Within hybrid DFT (HSE06), wz-Al0.75Sc0.25N with Ti and compensating vacancies on 12.5% and 4.17% of the cation lattice sites, respectively (stress-free, Al28Sc12Ti6N48 SQS supercell, one configuration, monodomain) (remark: not checked against measurements) is found to have a piezoelectric constant e31 of -0.59 C/m2, a piezoelectric constant e15 of -0.14 C/m2 and an effective thin-film piezoelectric coefficient e31,f of -3.91 C/m2. Within DFT (r2SCAN), wz-ZnO with Y and compensating vacancies on 8.33% and 4.17% of the cation lattice sites, respectively (stress-free, Zn42Y4O48 SQS supercell, one configuration, monodomain) (remark: not checked against measurements) is found to have a piezoelectric constant e31 of -0.79 C/m2, a piezoelectric constant e15 of -0.61 C/m2 and an effective thin-film piezoelectric coefficient e31,f of -1.27 C/m2. Within DFT-PBEsol, polar orthorhombic (Pca21) Hf0.5Zr0.5O2 with Ga on 6.25% of the cation sites and compensating vacancies on 1.56% of the O sites ((111) film at +2% biaxial strain, one quasi-random Hf15Zr15Ga2O63 cell, single domain, axis 1 the long one and 3 along the polarization as counted from fluorite) (remark: not checked against measurements) is found to have a piezoelectric constant e31 of -2.64 C/m2, a piezoelectric constant e32 of -2.04 C/m2, a piezoelectric constant e15 of -0.45 C/m2 and a piezoelectric constant e24 of 0.81 C/m2. Within DFT (LDA), vacancy-compensated Dy-doped Pca2₁ Hf0.5Zr0.5O2, Dy on 12.5% of cation sites and vacancies on 3.12% of O sites (zero stress, single Hf14Zr14Dy4O62 SQS, single domain, axis 1 ∥ long axis, axis 3 ∥ P (fluorite reference)) (remark: not checked against measurements) is found to have a piezoelectric constant e31 of 0.46 C/m2, a piezoelectric constant e32 of -1.07 C/m2, a piezoelectric constant e15 of 0.30 C/m2 and a piezoelectric constant e24 of 0.92 C/m2. wurtzite GaN with B on 16.7% of the cation sites ((0001) film at 0% biaxial strain, one quasi-random Ga40B8N48 cell, single domain) was studied in DFT (r2SCAN) (remark: not checked against measurements), where its piezoelectric constant e31 equals -0.37 C/m2, its piezoelectric constant e15 equals -0.18 C/m2 and its effective thin-film piezoelectric coefficient e31,f equals -0.38 C/m2. vacancy-compensated Sc-doped Pca2₁ Hf0.5Zr0.5O2, Sc on 12.5% of cation sites and vacancies on 3.12% of O sites (single-domain (111) epitaxial film at 0% in-plane biaxial strain, single Hf14Zr14Sc4O62 SQS, 1 ∥ long axis, 3 ∥ polarization defined relative to the fluorite phase) was studied in r2SCAN+rVV10 (remark: not checked against measurements), where its piezoelectric constant e31 equals 1.25 C/m2, its piezoelectric constant e32 equals -1.40 C/m2, its piezoelectric constant e15 equals 0.13 C/m2 and its piezoelectric constant e24 equals 0.88 C/m2. Al,Ta-codoped polar orthorhombic ZrO2 (Pca2₁) with 6.25% Al and 6.25% Ta on the cation sites (single-domain (001) epitaxial film at -2% in-plane biaxial strain, single Zr28Al2Ta2O64 SQS, 1 ∥ long axis, 3 ∥ polarization defined relative to the fluorite phase) was studied in DFT-PBEsol (remark: not checked against measurements), where its piezoelectric constant e31 equals -1.33 C/m2, its piezoelectric constant e32 equals -2.07 C/m2, its piezoelectric constant e15 equals -0.15 C/m2 and its piezoelectric constant e24 equals 0.87 C/m2. vacancy-compensated Sc-doped Pca2₁ ZrO2, Sc on 6.25% of cation sites and vacancies on 1.56% of O sites (single-domain (001) epitaxial film at -3% in-plane biaxial strain, single Zr30Sc2O63 SQS, 1 ∥ long axis, 3 ∥ polarization defined relative to the fluorite phase) was studied in DFT (r2SCAN) (remark: not checked against measurements), where its piezoelectric constant e31 equals -0.34 C/m2, its piezoelectric constant e32 equals -1.98 C/m2, its piezoelectric constant e15 equals 0.04 C/m2 and its piezoelectric constant e24 equals 0.92 C/m2. Within DFT-PBEsol, polar orthorhombic (space group No. 29) Hf0.5Zr0.5O2 co-substituted with Al (6.25% of cation sites) and Gd (6.25% of cation sites) plus compensating O-site vacancies (3.12% of O sites) (zero stress, single Hf14Zr14Al2Gd2O62 SQS, single domain, axis 1 ∥ long axis, axis 3 ∥ P (fluorite reference)) (remark: not checked against measurements) is found to have a piezoelectric constant e31 of -0.49 C/m2, a piezoelectric constant e32 of -1.43 C/m2, a piezoelectric constant e15 of -0.22 C/m2 and a piezoelectric constant e24 of 1.11 C/m2. vacancy-compensated Sc-doped Pca2₁ HfO2, Sc on 6.25% of cation sites and vacancies on 1.56% of O sites (single-domain (111) epitaxial film at +3% in-plane biaxial strain, single Hf30Sc2O63 SQS, 1 ∥ long axis, 3 ∥ polarization defined relative to the fluorite phase) was studied in DFT (LDA) (remark: not checked against measurements), where its piezoelectric constant e31 equals -2.53 C/m2, its piezoelectric constant e32 equals -1.82 C/m2, its piezoelectric constant e15 equals -0.35 C/m2 and its piezoelectric constant e24 equals 0.85 C/m2. Within DFT (LDA), w-AlN:Sc with Sc at 41.7% of cation sites (single-domain (0001) epitaxial film, -1% biaxial strain, alloy modeled by one Al28Sc20N48 SQS) (remark: not checked against measurements) is found to have a piezoelectric constant e31 of -0.86 C/m2, a piezoelectric constant e15 of -0.27 C/m2 and an effective thin-film piezoelectric coefficient e31,f of -3.52 C/m2. vacancy-compensated Al-doped Pca2₁ ZrO2, Al on 6.25% of cation sites and vacancies on 1.56% of O sites (single-domain (001) epitaxial film at -3% in-plane biaxial strain, single Zr30Al2O63 SQS, 1 ∥ long axis, 3 ∥ polarization defined relative to the fluorite phase) was studied in DFT-PBEsol (remark: not checked against measurements), where its piezoelectric constant e31 equals 0.12 C/m2, its piezoelectric constant e32 equals -1.78 C/m2, its piezoelectric constant e15 equals 0.11 C/m2 and its piezoelectric constant e24 equals 1.14 C/m2.